First-principles data

[r2SCAN] Ca2AlGeP (space group P2_1/m), absolute temperature 300 K: cubic anharmonic force as a percentage of the harmonic force at classical thermal displacements = 19, four-phonon percentage of the total scattering rate of heat-carrying phonons = 16, percentage contribution of tunneling to thermal conductivity = 9
[r²SCAN+U] lithium chromium diphosphate (space group P2_1), absolute temperature 300 K: 50% thermal conductivity accumulation frequency at 100 nm grain size = 79 cm⁻¹, 90% thermal conductivity accumulation frequency at 100 nm grain size = 210 cm⁻¹
[r²SCAN+SOC] Sr2AgBi intermetallic (space group Fm-3m), conduction electrons (remark: The undoped crystal's own electrons and holes change the coefficient by 10 μV/K or more up to 10¹⁹ per cm³ at 300 K, up to 10²⁰ at 600 K and up to 10²⁰ at 900 K, and the second set's often at heavier doping and lower temperature too. Those values hang on the gap, and on giving electrons and holes the same relaxation time. r2SCAN usually makes a gap too narrow. HSE06 gives these bands a gap of 0.04 eV): Seebeck coefficient at 600 K and a carrier concentration of 1e+18 cm⁻³ = -36 μV/K, Seebeck coefficient at 600 K and a carrier concentration of 1e+19 cm⁻³ = -71 μV/K, Seebeck coefficient at 600 K and a carrier concentration of 1e+20 cm⁻³ = -189 μV/K, Seebeck coefficient at 600 K and a carrier concentration of 1e+21 cm⁻³ = -90 μV/K
[r2SCAN] ordered Cd0.875Zn0.125Te (space group F-43m): implicit (volume expansion) part of the temperature derivative of the energy gap at 300 K = -0.05 meV/K, thermal-expansion term of the zero-point band-gap renormalisation = -10 meV, ΔEg(300 K) from thermal expansion (incl. zero-point) = -19 meV
[r2SCAN] ilmenite CdTiO3 (space group R-3): ε∞ = 5.18, ionic dielectric constant = 15.4, refractive index = 2.28, refractive index anisotropy (Δn) = 0.164, reflectivity below the band gap = 0.152, electronic polarizability = 8.21 Å³ per formula unit
[r²SCAN+SOC] CaCl2-type CaBr2 (space group Pnnm), electrons: Seebeck coefficient at 900 K and a carrier concentration of 1e+18 cm⁻³ = -681 μV/K, Seebeck coefficient at 900 K and a carrier concentration of 1e+19 cm⁻³ = -484 μV/K, Seebeck coefficient at 900 K and a carrier concentration of 1e+20 cm⁻³ = -296 μV/K, Seebeck coefficient at 900 K and a carrier concentration of 1e+21 cm⁻³ = -154 μV/K
[r2SCAN] zinc monosulfide (space group P3m1), absolute temperature 600 K: cubic anharmonic force as a percentage of the harmonic force at classical thermal displacements = 28, four-phonon percentage of the total scattering rate of heat-carrying phonons = 30, percentage contribution of tunneling to thermal conductivity = 6
[r2SCAN] RbBa2(N3)5 (space group P2/c): rms atomic displacement of rubidium per Cartesian direction at 298 K = 0.161 angstrom, rms atomic displacement of barium per Cartesian direction at 298 K = 0.117 angstrom, rms atomic displacement of nitrogen per Cartesian direction at 298 K = 0.153 angstrom